| formula | case | theory | remark | ΔETS relative to the clean surface (gas-phase reference for both) [eV] |
|---|---|---|---|---|
| reaction cyclo[C(CHC)CHCHCHCH]* → CHCHCHC(CH)CHC* on Ru(0001) precovered with 3.9 O per nm² | cell cross-section 1.02 nm^2 | r2SCAN+rVV10//rev-vdW-DF2 | the same calculation in rev-vdW-DF2 missed its lab check on clean surfaces' barriers | 0.99 |